Computed values

Ba$_{2}$ScVN$_{4}$ (P4mm, #99) was studied in DFT-PBE, where its ΔE$_{f}$ equals -1.05 eV atom⁻¹. Within rev-vdW-DF2, InGa$_{2}$Sb$_{3}$ (Imm2, #44) is found to have a ΔE$_{f}$ of -0.10 eV atom⁻¹. Within MACE-MPA-0 (machine-learned potential), Nb$_{2}$WMoTe$_{8}$ (Pmm2, #25) (remark: doubtful: it includes the strain energy of another functional's geometry) is found to have a ΔE$_{f}$ of -0.32 eV atom⁻¹. Mg2HgZn3Te6 (P3m1) was studied in PET-MAD-S 1.6 (machine-learned potential), where its ΔE$_{f}$ equals -0.68 eV atom⁻¹.